First-principles data

* monoclinic La6CoIn (#12): r2SCAN zz component of the Co electric-field-gradient tensor in its principal axis system 9.49 ×10²¹ V/m², electric field gradient asymmetry η at the cobalt nucleus 0.29, Co NQCC (absolute value) 96.3 MHz, position of the highest-frequency peak in the cobalt NQR spectrum 20.5 MHz, zz component of the In electric-field-gradient tensor in its principal axis system 2.16 ×10²¹ V/m², electric field gradient asymmetry η at the indium nucleus 0.44
* monoclinic Tl2AgNpS4 (#10): r2SCAN net magnetic moment μ 0.0 Bohr magnetons per atom
* monoclinic CrTa2SeS5 (#8): r2SCAN+rVV10 C46 2.8 GPa
* cubic Ba3SrNi (#221): r2SCAN absorption cross section per unit volume of a small sphere in water from 400 to 700 nm 39 μm²/μm³, absorption cross section per unit volume of a small sphere in water from 700 to 1350 nm 8.0 μm²/μm³
* triclinic C12H10CoN4O6V2 (#2): r2SCAN+rVV10 elastic shear modulus 13.2 GPa, Young's modulus 33.9 GPa, Poisson coefficient 0.28, density 2.17 g/cm³, incompressibility K 19.5 GPa, universal anisotropy factor AU 5.7
* tetragonal Ca2MgCu4Ga3 (#115): r2SCAN formation enthalpy -0.3 eV per atom
* triclinic BeFe2Br8 (#1): r2SCAN+U+rVV10 shortest Be–Br bond length 2.20 Å, shortest Fe–Br bond length 2.28 Å
* Sr2FePt4Ge3 (P-4m2): r2SCAN N(EF) with SOC 0.51 per eV per atom
* tetragonal TiNbGa6 (#123): r2SCAN Nb NQCC (absolute value) 40.7 MHz, position of the highest-frequency peak in the niobium NQR spectrum 6.79 MHz
* orthorhombic NaBr·H2O (#51): r2SCAN+rVV10 shifted to the HSE06 gap refractive index at 589 nm for light polarized along a 1.57, b-axis refractive index at 589 nm 1.63, refractive index nc at 589 nm 1.64
* ZnTeO4 (Pbcn): r2SCAN electron DOS effective mass 0.38 m_e, 300 K effective density of conduction-band states NC 5.9e+18 cm^-3, energy difference between the first and second conduction bands 1.19 eV, hole eff. mass 1.6 m_e, effective hole mass for density of states calculations 2.3 m_e, valence band effective density of states Nv at room temperature 8.6e+19 cm^-3
* tetragonal CaCu4Ga8 (#139): r2SCAN formation enthalpy -0.2 eV per atom
* monoclinic PdCuAu4 (#12): r2SCAN zz component of the Pd electric-field-gradient tensor in its principal axis system 1.20 ×10²¹ V/m², electric field gradient asymmetry η at the palladium nucleus 0.87, Pd NQCC (absolute value) 19.1 MHz, position of the highest-frequency peak in the palladium NQR spectrum 5.16 MHz, zz component of the Cu electric-field-gradient tensor in its principal axis system -0.67 ×10²¹ V/m², electric field gradient asymmetry η at the copper nucleus 0.90
* monoclinic InIrSe3 (#12): r2SCAN+rVV10 average Bader volume of In 17.8 Å³, average Bader volume of Ir 17.4 Å³, average Bader volume of Se 27.9 Å³
* tetragonal BaSr2CaPd (#123): r2SCAN dip position in the reflection spectrum 400 nm, R_min at the reflectivity dip 37 %
* rhombohedral CePuO4 (#166): r2SCAN shifted to the HSE06 gap no(589 nm) 2.54, refractive index nc at 589 nm 2.58